At the r2SCAN+SOC level, a neutral vacancy on the rhodium sublattice (VRh) (next to 3 Ge and 8 Zn) in Rh2Zn4GeSi (P-6m2) (relative to the pure elements, supercell of 32 atoms) shows an E_form of 2.22 eV.

According to GGA-PBEsol, CuAgB2C8N8 (F-43m) (remark: doubtful: the cell and its end members may not have kept one structure) has a mixing energy relative to CuBC4N4 and AgBC4N4 in the P-43m structure of 21.12 meV/atom.

According to PBEsol+DMFT, BaCaMn2O5 (P4/mmm) (remark: not the ground state) has a calculated electronic band gap of 0.24 eV.

At the BEEF-vdW level, neutral antisite zirconium on the hafnium sublattice (ZrHf) (site 3 of 3) in Hf5ZrRu6 (Cmmm) (36-atom supercell) shows an average DOS within approximately ±0.4 eV of the Fermi level of 0.297 states/eV per atom.

At the GGA-PBEsol level, the (10-10) surface of Ta3Nb3Pt2 (R32) (10.5 Å film) shows a surface energy of 2.76 J/m^2.

At the AM05 level, Sr2Ca (I4/mmm) (remark: doubtful: it includes the strain energy of another functional's geometry) shows a formation enthalpy of 0.06 eV/atom.

According to r²SCAN, CrMo2Co5 (Cmmm) (remark: doubtful) has a formation enthalpy of 0.20 eV/atom.

According to PET-OMat-S (machine-learned potential), the BeCdSe2(100) surface (Pna21) (slab thickness = 16.8 Å) has a surface energy of 0.29 J/m^2.

According to HISS, the (010) surface of MgBeSe2 (Cm) (9.6 Å film) has a conduction band minimum below the vacuum level of 2.91 eV.

According to r²SCAN, Y2Ni12P7 (P-6) has an average DOS within approximately ±0.4 eV of the Fermi level of 0.509 states/eV per atom.

At the HSE level, cadmium replacing magnesium (CdMg) in Mg2Sc6CO (Fm-3m) (1 out of 6) shows an average DOS within approximately ±0.4 eV of the Fermi level of 0.506 states/eV per atom.

At the GGA-PBEsol level, a neutral Cu-on-Pt antisite in PtCu2Al (P4/mmm) (32-atom cell) shows an average DOS within approximately ±0.4 eV of the Fermi level of 0.367 states/eV per atom.

According to HSE03, the B19 MoRh(100) surface (slab thickness = 6.6 Å) has an average DOS within approximately ±0.2 eV of the Fermi level of 0.937 states/eV per atom.

According to PET-MAD-S 1.6+D3(BJ) (machine-learned potential), Sb6S4Se2Te3 (Cm) has a bulk modulus B_0 of 30 GPa.

At the GGA-PBEsol level, Mg2Ir2Si (P4/mbm) shows an average DOS within approximately ±0.4 eV of the Fermi level of 0.422 states/eV per atom.

According to HSE12, MgNi4P2 (R-3m) has an average DOS within approximately ±0.2 eV of the Fermi level of 0.384 states/eV per atom.

At the HSE12s level, lithium replacing gold (LiAu) in In2Au2Sn (P-3m1) (1 out of 12) shows an average DOS within approximately ±0.4 eV of the Fermi level of 0.333 states/eV per atom.

At the EV93 level, Zn2CdHg2Se2Te3 (P1) shows a calculated electronic band gap of 0.56 eV.

At the mBEEF level, gallium replacing indium (GaIn) (site 2 of 3) in La3In5 (Cmcm) (Ga doping level: 10%) shows an average DOS within approximately ±0.4 eV of the Fermi level of 0.726 states/eV per atom.

According to PET-MAD-S 1.6 (machine-learned potential), the MgSc2Pd4Sn(11-20) surface (R-3m) (slab thickness = 11.4 Å) has a surface energy of 1.23 J/m^2.

At the WC level, BaSn2O3 (Imma) shows a m_e* of 0.24 m₀.

According to HSE, a neutral vacancy on the oxygen sublattice (VO) (site 3 of 5) in YAgW2O8 (C2/m) (24-atom supercell) (remark: doubtful) has a calculated largest eigenvalue gap in the neighborhood of the Fermi level of 2.168 eV.

According to r²SCAN, a neutral C vacancy (next to 3 Mo and 1 W) in W2MoSiC4 (P3m1) (32-atom cell, from the pure elements) has an E_form of 0.35 eV.

According to HSEsol+SOC, Ca6Sn2NF (Fm-3m) has a median photon energy of the optical transitions of 2.598 eV.

At the N12 level, the CaNi2O5(100) surface (Pmmn) (slab thickness = 8.9 Å) (remark: doubtful: the cells may be in different spin or electronic states, so their differences needn't come from the stated change) shows a vacuum work function of 4.31 eV.

According to HSE, the (010) surface plane of SrI2 (strontium iodide) (Pbca) (slab thickness = 22.7 Å) has a surface energy of 0.17 J/m^2.

At the rev-vdW-DF2 level, neutral interstitial ruthenium (Ru_i) in BaRu2Ge2 (Fddd) (30-atom supercell) shows an average DOS within approximately ±0.4 eV of the Fermi level of 0.484 states/eV per atom.

According to GGA-PBEsol, nitrogen replacing oxygen (NO) (site 3 of 3) in LiRuPb2O6 (P21/c) (1 out of 24) has an average DOS within approximately ±0.4 eV of the Fermi level of 0.360 states/eV per atom, a spin polarisation in the vicinity of the Fermi level of 6.59 %, a total magnetization of the cell of 2.345 Bohr magnetons and a largest atomic spin magnetic moment of 0.588 Bohr magnetons.

According to r²SCAN, neutral antisite rhodium on the gallium sublattice (RhGa) in RhZn2Ga (P63/mmc) (relative to the pure elements, supercell of 32 atoms) (remark: doubtful) has an E_form of -0.27 eV.

According to r²SCAN, neutral antisite molybdenum on the tungsten sublattice (MoW) in a sheet of WMoSeTe3 (36-atom supercell) (remark: doubtful) has an ionization potential of 5.20 eV.

According to HSE, lanthanum replacing barium (LaBa) in BaAu2In (R-3m) (1 out of 8) has an average DOS within approximately ±0.4 eV of the Fermi level of 0.506 states/eV per atom.

At the HSE level, neutral interstitial indium (In_i) in InGa6P3Sb4 (Cm) (relative to the pure elements, supercell of 42 atoms) (remark: doubtful: it includes the strain energy of another functional's geometry) shows an E_form of 1.85 eV.